[r2SCAN-L] CdGeAs2 (No. 5): DOS within ~0.4 eV of E_F = 0.201 states/eV per atom
[GGA-PBEsol] monoclinic Cu2SiS3, (001) in-plane biaxial strain of +3%, no out-of-plane cell relaxation (remark: doubtful): total (electronic + ionic) dielectric constant = 11.6
[GGA-PBEsol] CaLaPdCu (No. 38): DOS within ~0.2 eV of E_F = 0.700 states/eV per atom, ⟨v_F⟩ = 3.889 10⁵ m/s, Voigt–Reuss–Hill shear modulus = 20.97 GPa, polycrystalline Young's modulus (Hill) = 55.89 GPa, Poisson's ratio (Voigt–Reuss–Hill average) = 0.332, longitudinal wave velocity of the polycrystalline aggregate = 3.686 km/s
[HSE] ordered MgBe2S1.5Se1.5 (No. 156): theoretical E_gap = 3.92 eV
[PET-OMAD-S+D3(BJ) (machine-learned potential)] ordered Ba0.25Sr0.5Ca0.25Se (No. 10), uniaxial strain ∥ [100]: -3%, transverse dimensions constant: energy difference ΔE with respect to the unstrained lattice = 7.232 meV atom⁻¹, uniaxial tensile stress (negative in compression) = -2.742 GPa
[DFT-LDA] Ti3C (No. 71): theoretical E_gap = 0.00 eV
[DFT-LDA] ScHf3Zr2 (No. 189): DOS within ~0.2 eV of E_F = 0.699 states/eV per atom
[HSE] TaNbCN (No. 25), constrained to the TaWCN lattice: DOS within ~0.2 eV of E_F = 0.397 states/eV per atom, ⟨v_F⟩ = 4.791 10⁵ m/s
[PET-OMat-S (machine-learned potential)] TaPtAl (No. 107): lowest optical phonon frequency at Γ (imaginary shown as negative) = 101.7 cm^-1
[HISS] ordered Ga0.2Al0.8N (No. 82): bulk modulus K = 222 GPa
[SevenNet-l3i5+D3(BJ) (machine-learned potential)] In4GaP2Sb3 (R3m), -2% biaxial strain in the (0001) plane: cell volume per atom = 29.0 Å³ per atom
[WC] Mg2Mn2Ti (No. 139) (remark: doubtful): DOS within ~0.2 eV of E_F = 0.825 states/eV per atom, DOS spin polarization near E_F = -34.34 %, maximum site-projected spin moment = 2.979 μ_B
[r²SCAN] BeZnS2 (Pmc21): hole effective mass (harmonic mean over directions) = 0.605 m0, ΔE (vs. P-4m2 phase) = -6.28 meV atom⁻¹
[r²SCAN] ordered K2PtSe1.5S0.5 (No. 5): formation energy = -1.09 eV per atom
[GGA-PBEsol] BiSe2 (Ibam) (remark: without LO-TO splitting): highest Γ-point phonon frequency = 160 cm^-1
[r²SCAN] ordered Ta0.5Nb0.5SiC2 (No. 156): lattice constant a = 3.203 Å, lattice parameter c = 11.07 Å, calculated density = 6.384 g cm⁻³, average nearest-neighbor distance = 1.958 Å, minimum first-shell distance around Si = 1.923 Å, maximum distance from Si to its first-shell neighbors = 1.939 Å